Simulation summary

* clean (111) surface of platinum, one impact of a neutral 4 eV Xe atom, incident at 45° from the normal, on a line that passes 1.59 Å from Pt at the top and 1.69 Å from Pt at the top, slab at 0 K: r2SCAN molecular dynamics (remark: one trajectory, not a mean) kinetic energy of the atoms that stay (at the run's end, after 473 fs) 0.46 eV, gain in potential energy (at the run's end, after 473 fs) 0.78 eV, energy carried off by the damping that stands for the surrounding solid (at the run's end, after 473 fs) 0.41 eV
* graphite(0001) slab, one impact of a neutral 48 eV Ar atom, incident along the normal, aimed at a point 0.1 Å from the middle of the widest gap between the top atoms, on a line that passes 1.32 Å from C at the top and 1.36 Å from C at the top, slab at 0 K: r2SCAN molecular dynamics (remark: one trajectory, not a mean) kinetic energy of the atoms that stay (at the run's end, after 261 fs) 17.48 eV, gain in potential energy (at the run's end, after 261 fs) 9.46 eV, energy carried off by the damping that stands for the surrounding solid (at the run's end, after 261 fs) 13.68 eV
* clean (110) surface of tungsten, one impact of a neutral 5 eV F atom, incident along the normal, aimed at a point 0.1 Å from the highest W atom, on a line that passes 0.10 Å from W at the top and 1.48 Å from W 2.1 Å below the top, slab at 0 K: r2SCAN molecular dynamics (remark: the total energy wasn't well conserved; one trajectory, not a mean) kinetic energy of the atoms that stay (at the run's end, after 104 fs) 0.46 eV, gain in potential energy (at the run's end, after 104 fs) 1.02 eV, energy carried off by the damping that stands for the surrounding solid (at the run's end, after 104 fs) 0.01 eV
* clean (111) surface of copper, one impact of a neutral 25 eV Ar atom, incident along the normal, on a line that passes 0.71 Å from Cu at the top and 1.90 Å from Cu at the top, slab at 0 K: r2SCAN molecular dynamics (remark: one trajectory, not a mean) kinetic energy of the atoms that stay (at the run's end, after 185 fs) 7.15 eV, gain in potential energy (at the run's end, after 185 fs) 8.76 eV, energy carried off by the damping that stands for the surrounding solid (at the run's end, after 185 fs) 3.62 eV
* fluorine-terminated silicon (100) in the 2×1 reconstruction (one F at each end of every dimer), one impact of a neutral 50 eV Ar atom, incident along the normal, on a line that passes 1.31 Å from Si 2.5 Å below the top and 0.63 Å from Si 3.9 Å below the top, slab at 0 K: r2SCAN molecular dynamics (remark: one trajectory, not a mean) kinetic energy of the atoms that stay (at the run's end, after 560 fs) 5.84 eV, gain in potential energy (at the run's end, after 560 fs) 12.29 eV, energy carried off by the damping that stands for the surrounding solid (at the run's end, after 560 fs) 32.11 eV
* clean monoclinic HfO2(-111) surface, one impact of a neutral 5 eV F atom, incident along the normal, on a line that passes 0.80 Å from O 1.2 Å below the top and 1.59 Å from Hf 1.2 Å below the top, slab at 0 K: r2SCAN molecular dynamics (remark: the total energy wasn't well conserved; one trajectory, not a mean) kinetic energy of the atoms that stay (at the run's end, after 252 fs) 4.32 eV, gain in potential energy (at the run's end, after 252 fs) -0.26 eV, energy carried off by the damping that stands for the surrounding solid (at the run's end, after 252 fs) 1.09 eV